Q: What does HSE give for Sr on Zr's site next to Ta on Zr's site in monoclinic ZrO2 (P21/c) (charge -2, spin 1/2, about C1 symmetry, nucleus: Zr with 7 O at 2.06 to 2.27 Å, 3.42 Å from the atom with the most spin) (remark: hardly checked against measurements for such a metal; the isotropic part lacks core polarization)?
A: The Zr-91 spin-dipolar hyperfine constant A_dip (A∥ = A_iso + 2A_dip) is 0.51 MHz.

Task: estimate the PBEsol on HSE06 geometries result for rhodium incorporated on the hafnium sublattice in ordered Hf₀.₅Zr₀.₅O₂ (Pc, No. 7) (polar orthorhombic phase, Hf and Zr in alternate (001) planes, charge 0, spin 1/2, about C1 symmetry, nucleus: Zr with 7 O at 2.06 to 2.29 Å, 3.62 Å from the atom with the most spin) (remark: hardly checked against measurements for such a metal; the isotropic part lacks core polarization).
Answer: Zr-91 spin-dipolar hyperfine constant A_dip (A∥ = A_iso + 2A_dip) -2.85 MHz